First-principles data

compound, space group, system, method, remark, result, experiment
Heusler Co₂FeGe, #225, -, DFT (PBE), -, theoretical energy gap 0.00 eV, -
HfTa₂Nb₂C₅, #8, "+1.6% biaxial strain in (001), no Poisson relaxation", PET-OMAD-S (machine-learned potential), -, strain-induced change in total energy 11.35 meV atom⁻¹; mean in-plane stress σ_∥ (positive = tensile) 9.835 GPa, -
CaMg₃H₈, #71, 1.5 GPa, DFT (PBEsol), -, cell volume per atom 10.9 Å³/atom, -
cubic BaTiO₃, -, -, r2SCAN meta-GGA, -, CBM effective mass 0.64 m_e, BaTiO3 (P4mm): electron mass 6.5 m_e (n-type)
Bi₂FeAlO₆, #146, +2.25% shear deformation between [1-100] and [0001], HSE06 hybrid DFT, -, net magnetic moment μ 0.50 μB per atom, -
rock salt PbSe, -, +2% biaxial strain parallel to (111), DFT (PBE), doubtful: the gap is so narrow that the bands may be inverted, hole effective mass m_h* harmonically averaged over directions 0.141 m_e, unstrained PbSe (Fm-3m): hole mass 0.34 m_e (weighted average)
Al₂SeS, #160, 3 GPa, PBE+D3(BJ), -, theoretical energy gap 0.94 eV, -
Al₈P₃As₅, #160, -, DFT (PBEsol), -, lattice parameter along the a axis 3.961 Å; c-axis lattice parameter 77.62 Å; ρ_calc 3.228 g/cm^3; average nearest-neighbour interatomic distance 2.410 Å; shortest center-to-vertex distance in the As coordination polyhedron 2.439 Å; longest As bond length in the first coordination shell 2.458 Å, -